When Hf5Al [Cmmm] is calculated with r2SCAN meta-GGA, the atomic volume is 21 Å^3/atom.
When Rb3AuSn4 [Pmmn] is calculated with r2SCAN shifted to the HSE06 gap, the static index of refraction (electronic only) is 3.31, the ε∞ is 10.9, the refractive index n (λ = 589 nm) is 3.07, the static electronic birefringence is 1.119, the birefringence Δn at 589 nm is 0.584 and the photon energy hν at the 1 per micron onset of direct absorption is 1.24 eV.
We ran r2SCAN+rVV10 on RaMg2As2 [P-3m1] and found that its in-plane (ab) hole effective mass is 0.59 m₀ and its c-axis hole effective mass is 0.93 m₀.
We ran HSE06 hybrid DFT on USn2S4 [Pbam] and found that its calculated min. direct gap is 1.66 eV.
When TiV5Mo2 [I4/mmm] is calculated with r2SCAN meta-GGA, the shortest Ti–V bond length is 2.65 Å, the shortest V–Mo bond length is 2.65 Å and the V–V nearest-neighbor distance is 2.65 Å.
We ran r2SCAN meta-GGA on BaHfIr [P4/nmm] and found that its formation energy per atom is -0.6 eV/atom.
When Zr9Co7In14 [Fm-3m] is calculated with r2SCAN meta-GGA, the g(EF) is 0.26 per eV per atom.
We ran r2SCAN+rVV10 on ordered LaBiTe0.5Se0.5 [P4mm] and found that its ratio of absorption cross-section to particle volume for a small sphere suspended in water at wavelengths of 400 to 700 nm is 18 μm²/μm³ and its ratio of absorption cross-section to particle volume for a small sphere suspended in water at wavelengths of 700 to 1350 nm is 10 μm²/μm³.
We ran r2SCAN meta-GGA on Ca6RhCu2 [P21/c] and found that its atomic volume is 30 Å^3/atom.
We ran HSE06 hybrid DFT on CaAuF6 [P-1] and found that its calculated band-gap energy is 2.5 eV.
When Ti3Nb2 [I4/mmm] is calculated with r2SCAN meta-GGA, the incompressibility is 115 GPa. Experimentally, Ti0.6Nb0.4 (alloy, β (bcc), Im-3m) has a bulk modulus of 126.6 GPa (single crystal, from single-crystal elastic constants).
When MgTe [I4/m] is calculated with r2SCAN+rVV10, the shortest Mg–Te bond length is 2.75 Å.
We ran r2SCAN meta-GGA on Tl2EuP4O12 [I-4] and found that its mean Bader charge on thallium atoms is 0.84 e, its mean Bader charge on europium atoms is 1.74 e, its mean Bader charge on phosphorus atoms is 3.85 e and its mean Bader charge on oxygen atoms is -1.57 e.
When Na4La3NpTe8 [R-3m] is calculated with r2SCAN+rVV10, the average atomic basin volume of sodium from Bader analysis is 10.3 Å^3, the average atomic basin volume of lanthanum from Bader analysis is 23.5 Å^3, the average atomic basin volume of neptunium from Bader analysis is 24.2 Å^3 and the average atomic basin volume of tellurium from Bader analysis is 50.6 Å^3.
When ThCmO4 [I41/amd] is calculated with r2SCAN meta-GGA, the m*_DOS (electrons) is 12 m₀, the Nc at room temperature is 1.1e+21 cm^-3, the E(next same-spin CB) − E(lowest CB) is 2.76 eV, the hole eff. mass is 1.7 m₀, the density-of-states mass md* for holes is 4.9 m₀ and the effective valence band density of states (300 K) is 2.7e+20 cm^-3.
When C8H10Cl2MnN4O2 [C2/c] is calculated with r2SCAN+rVV10, the Mn 3d orbital occupancy per atom is 5.2, the occupied Mn 3d band center relative to the valence band maximum is -1.88 eV, the C 2p orbital occupancy per atom is 2.3, the occupied C 2p band center relative to the valence band maximum is -6.29 eV, the O 2p orbital occupancy per atom is 5.0 and the occupied O 2p band center relative to the valence band maximum is -4.55 eV.
We ran r2SCAN meta-GGA on Fe3Rh4 [I4/mmm] and found that its Fe 3d orbital occupancy per atom is 6.5, its centroid of the occupied Fe 3d PDOS (EF = 0) is -3.35 eV, its Rh 4d orbital occupancy per atom is 8.3 and its centroid of the occupied Rh 4d PDOS (EF = 0) is -2.81 eV.
When C10H9ClCuN2O5 [C2/m] is calculated with r2SCAN+rVV10 shifted to the HSE06 gap, the static index of refraction (electronic only) is 1.77, the ε∞ is 3.13, the refractive index n (λ = 589 nm) is 1.81, the static electronic birefringence is 0.391, the birefringence Δn at 589 nm is 0.445 and the Abbe coefficient is 25.
When Rb2HgMnBr6 [C2/m] is calculated with HSE06 hybrid DFT, the calculated band-gap energy is 1.6 eV.
We ran r2SCAN shifted to the HSE06 gap on BaZrGeO5 [C2/c] and found that its static index of refraction (electronic only) is 1.86, its ε∞ is 3.47, its refractive index n (λ = 589 nm) is 1.89, its static electronic birefringence is 0.072, its birefringence Δn at 589 nm is 0.079 and its Abbe coefficient is 43.
When RbK2PrV2O8 [P-3m1] is calculated with r2SCAN meta-GGA, the conduction-band effective mass is 1.60 m₀.
We ran r2SCAN+rVV10 on C17H14NOP [P-1] and found that its hole effective mass at 10° from the a axis is 2.9 m₀ and its hole effective mass at 2° from the b axis is 11 m₀.
We ran r2SCAN meta-GGA on Sr6MgZn5 [Cmmm] and found that its g(EF) is 0.70 per eV per atom.
When Mg3Co2P2 [Cmcm] is calculated with r2SCAN meta-GGA, the real part of the dielectric function at 633 nm is 1.0 and the imaginary part of the dielectric function at 633 nm is 13.